## Pd8In2S (space group P4/mmm, #123)
DFT-r2SCAN results
compression modulus: 158 GPa

## magnesium niobate (MgNb2O6) (space group Pbcn, #60)
DFT-r2SCAN results
compression modulus: 150 GPa

## Cu3MgFe2O8 (space group R-3m, #166)
r2SCAN+U results
compression modulus: 189 GPa

## Nb3Co2Si (space group Fd-3m)
DFT-r2SCAN results
compression modulus: 202 GPa

## Pt8Te (space group I4/mmm)
DFT-r2SCAN results
compression modulus: 236 GPa

## Fe2Be3B (space group P63/mmc, #194)
DFT-r2SCAN results
compression modulus: 181 GPa

## berdesinskiite (TiV2O5)
r2SCAN+U results
compression modulus: 210 GPa

## V2Al3 (space group C2/m, #12)
DFT-r2SCAN results
compression modulus: 140 GPa

## Y11Al20WO48 (space group F222, #22)
DFT-r2SCAN results
compression modulus: 190 GPa

## In31AsN32 (space group Pm-3m, #221)
DFT-r2SCAN results
compression modulus: 185 GPa

## YMgCo2Ni2 (space group Imm2, #44)
r2SCAN+rVV10 results
compression modulus: 126 GPa

## Sm2Co2Cl (space group R-3m, #166)
DFT-r2SCAN results
compression modulus: 56 GPa

## AgBi3Ta12O36 (space group P1, #1)
DFT-r2SCAN results
compression modulus: 90 GPa

## Ca7Cu16MoS16 (space group C2/m)
DFT-r2SCAN results
compression modulus: 83 GPa

## monoclinic tantalum ditelluride (space group C2/m, #12)
r2SCAN+D4 results
compression modulus: 37 GPa

## chalcopyrite AGSe (space group I-42d, #122)
DFT-r2SCAN results
compression modulus: 58 GPa
experiment: bulk modulus = 65 GPa (chalcopyrite)

## Zn(NH3)CO3 (space group Pna21, #33)
r2SCAN+rVV10 results
compression modulus: 25 GPa

## SrPb3S4 (space group Cmmm, #65)
r2SCAN+rVV10 results
compression modulus: 59 GPa

## Pt2CrTaO8 (space group Immm, #71)
r2SCAN+U results
compression modulus: 252 GPa

## TbPt2In (space group P63/mmc, #194)
DFT-r2SCAN results
compression modulus: 135 GPa

## Mg2Sn2AsP3 (space group C2)
r2SCAN+rVV10 results
compression modulus: 62 GPa

## PtAg2 (space group P-3m1)
DFT-r2SCAN results
compression modulus: 154 GPa

## CrPt5 (space group Cmmm, #65)
DFT-r2SCAN results
compression modulus: 245 GPa

## ZnInPSe (space group R3m)
r2SCAN+rVV10 results
compression modulus: 68 GPa